Computed values

Q: What does PBEsol ΔSCF on r2SCAN+rVV10 geometries give for a surface Mo atom (bonded to 10 Mo, and to Hf of the adsorbate; level with the adsorbate-free surface's top heavy atom) beside the adsorbed product of the step Hf(NMe2)4 → Hf(NMe2)3* + NMe2* on bare Mo(110) (coverage 0.89 per nm²) (remark: its lab check passed, but had no case like this; the product may have lower forms)?
A: The Mo 3d5/2 core-level binding energy relative to EF (calibrated against one experimental peak) is 227.53 eV and the Mo 3d5/2 CLS relative to the substrate component is -0.37 eV.

Task: estimate the PBEsol ΔSCF on r2SCAN+rVV10 geometries result for a surface Mo atom (bonded to 2 N; 0.4 Å below the surface's top heavy atom; one of 8 alike) of bare β-Mo2N (001) surface (remark: its lab check passed, but had no case like this; its calibration, in a metal, may not carry over).
Answer: Mo 3d5/2 core-level binding energy relative to EF (calibrated against one experimental peak) 228.05 eV

Q: What does HSE06 ΔSCF on r2SCAN+rVV10 geometries give for a Mo atom (bonded to O and 4 Cl, and to O of the surface) of intact adsorbed MoOCl4 on SiO2(101) (α-cristobalite, single SiOH: 4.9 nm⁻²) (coverage 0.61 × 10¹⁴ cm⁻²) (remark: its lab check passed, but had no case like this; its calibration, in a metal, may not carry over; less sure, as electrons probably drifted into a level that the hole pulls down; functionals disagree widely; less sure for a transition metal in a compound)?
A: The EB(Mo 3d5/2) (adsorbate-free surface E_vac = 0, calibrated to one experimental line) is 239.88 eV.

Q: What does HSE06 ΔSCF on r2SCAN+rVV10 geometries give for a Mo atom (in MoO2; bonded to 2 O, and to 2 O of the surface) of the adsorbed product of the step O-H* + O-MoO2Cl* → (O)2MoO2* + HCl (earlier: MoO2Cl2 binds at O-H and loses Cl as HCl) on Si(100)-(2×1):H,OH with one of each on every dimer and all OH along the same edge of the row (coverage 0.85 × 10¹⁴ cm⁻²) (remark: its lab check passed, but had no case like this; its calibration, in a metal, may not carry over; the product may have lower forms; less sure, as electrons probably drifted into a level that the hole pulls down; functionals disagree widely; less sure for a transition metal in a compound)?
A: The EB(Mo 3d5/2) (adsorbate-free surface E_vac = 0, calibrated to one experimental line) is 236.95 eV.

Task: estimate the PBEsol ΔSCF on r2SCAN+rVV10 geometries result for a Mo atom (in C5MoO5; bonded to 5 C, and to O of the surface) of the adsorbed product of the step Mo(CO)6 → Mo(CO)5* + CO on hydroxylated m-HfO2(-111) slab with 2.3 singly coordinated and 2.3 bridge-bonded OH groups per nm² of surface (coverage 0.76 × 10¹⁴ cm⁻²) (remark: its lab check passed, but had no case like this; its calibration, in a metal, may not carry over; the product may have lower forms; less sure for a transition metal in a compound).
Answer: EB(Mo 3d5/2) (adsorbate-free surface E_vac = 0, calibrated to one experimental line) 233.46 eV

Task: estimate the HSE06 ΔSCF on r2SCAN+rVV10 geometries result for a Mo atom (in MoO2; bonded to 2 O, and to 2 O of the surface) of the adsorbed product of the step O-H* + O-MoO2Cl* → (O)2MoO2* + HCl (earlier: MoO2Cl2 binds at O-H and loses Cl as HCl) on InGaZnO4 (amorphous, 6.9 surface OH per nm²) (coverage 0.86 × 10¹⁴ cm⁻²) (remark: its lab check passed, but had no case like this; one small patch, and a learned potential made the glass; the surface is metastable, as it has a lower form; its calibration, in a metal, may not carry over; the product may have lower forms; less sure, as electrons probably drifted into a level that the hole pulls down; functionals disagree widely; less sure for a transition metal in a compound).
Answer: EB(Mo 3d5/2) (adsorbate-free surface E_vac = 0, calibrated to one experimental line) 237.78 eV

Task: estimate the RPBE ΔSCF on r2SCAN+rVV10 geometries result for a Mo atom (bonded to 5 Cl, and to 3 Ir of the surface) of intact adsorbed MoCl5 on clean Ir(111) surface (coverage 0.98 × 10¹⁴ cm⁻²) (remark: its lab check passed, but had no case like this; may be in another magnetic state; its calibration, in a metal, may not carry over; less sure for a transition metal in a compound).
Answer: Mo 3d5/2 core-level binding energy relative to EF (calibrated against one experimental peak) 228.60 eV

Q: What does r2SCAN ΔSCF on r2SCAN+rVV10 geometries give for a Mo atom (in F5Mo; bonded to 5 F, and to Ru of the surface) of reacted MoF6 (split into F5Mo (on Al and Ru) and F (on Al and Ru)) on bare RuAl(110) (coverage 1.00 per nm²) (remark: its lab check passed, but had no case like this; its calibration, in a metal, may not carry over; other products may be lower; less sure for a transition metal in a compound)?
A: The Mo 3d5/2 core-level binding energy relative to EF (calibrated against one experimental peak) is 230.05 eV.

Task: estimate the RPBE ΔSCF on r2SCAN+rVV10 geometries result for a Mo atom (in ClMoO2; bonded to 2 O and Cl, and to 2 Si and Ti of the surface) of reacted MoO2Cl2 (split into ClMoO2 (on Si and Ti) and Cl (on Ti)) on clean C54-TiSi2(001) slab (coverage 0.64 × 10¹⁴ cm⁻²) (remark: its lab check passed, but had no case like this; the thin slab distorts; the surface is metastable, as it has a lower form; its calibration, in a metal, may not carry over; other products may be lower; less sure for a transition metal in a compound).
Answer: Mo 3d5/2 core-level binding energy relative to EF (calibrated against one experimental peak) 228.51 eV

Q: What does RPBE ΔSCF on r2SCAN+rVV10 geometries give for a Mo atom (in F5Mo; bonded to 5 F, and to Si and Ni of the surface) of reacted MoF6 (split into F4Mo (on Ni and Si) and 2 × F (on Si)) on NiSi(010) (clean surface, Pnma indexing, b = shortest axis) (coverage 0.89 × 10¹⁴ cm⁻²) (remark: its lab check passed, but had no case like this; the thin slab distorts; the surface is metastable, as it has a lower form; its calibration, in a metal, may not carry over; other products may be lower; less sure for a transition metal in a compound)?
A: The Mo 3d5/2 core-level binding energy relative to EF (calibrated against one experimental peak) is 229.22 eV.